Computed values

When triclinic La3CrTi3O12 (P1) is calculated with r2SCAN+U, the calculated density is 5.71 g/cm3.
We ran r2SCAN+rVV10 on Ca2RuGa (R3m) and found that its calculated density is 3.76 g/cm3.
We ran DFT (r2SCAN) on tetragonal LaAu8Al4 (I4/mmm) and found that its calculated density is 12.9 g/cm3.
When NiPd5S (P4/mmm) is calculated with DFT (r2SCAN), the calculated density is 9.97 g/cm3.
We ran r2SCAN+U on orthorhombic Ba2FeWO6 (Immm) and found that its calculated density is 7.45 g/cm3.
We ran DFT (r2SCAN) on tetragonal PZO (I4/mcm) and found that its calculated density is 8.14 g/cm3. Experimentally, PbZrO3 (Pbam) has a density of 8.3 g/cm³.
When Bi2SnS4 (C2/m) is calculated with r2SCAN+rVV10 (remark: elastically unstable), the calculated density is 6.19 g/cm3.
When monoclinic Bi3AsS3 (P2_1/m) is calculated with r2SCAN+rVV10, the calculated density is 6.99 g/cm3.